Simulation summary

Within r²SCAN, the (10-10) surface of Ta2MnAl3 (P63/mmc) is found to have a work function of 4.24 eV.

ZnBiCsTe₃ (Cmcm) was studied in r²SCAN+rVV10, where its maximum acousto-optic figure of merit M2 for longitudinal waves equals 931.84 10⁻¹⁵ s³/kg, its highest value of the Brillouin figure n⁷p²/(ρv) equals 15227 10⁻⁹ m² s/kg, its orientation-averaged dn/dp equals 73.42 10⁻³ per GPa and its max. stress optical coefficient (SOC) equals 112.7 per TPa.

Within r²SCAN+rVV10, PtMg₂O₄ (P4₃22) is found to have an E_form of -2.07 eV per atom.

Within r²SCAN, SnZrTe (P4/nmm) is found to have a bandwidth of hyperbolic dispersion of 0.40 eV, a CIELAB chroma of 1, a CIELAB lightness of 74.8, a colour coordinate a* of 1, a b* of 0.0 and a lowest of the three principal plasma energies of 0.81 eV.